When a Sc dopant on a Hf site (site 2 of 3) in Hf$_{2}$TiC$_{3}$ (P2/m, #10) (12.5% Sc) is calculated with PBE, the density of states within about 0.4 eV of the Fermi level is 0.173 states/eV per atom.
We ran r²SCAN on a neutral Si vacancy (next to 8 Pd and 1 Pt) in PtPd5GeSi2 (P1) (27-atom cell) and found that its density of states within about 0.4 eV of the Fermi level is 0.333 states/eV per atom.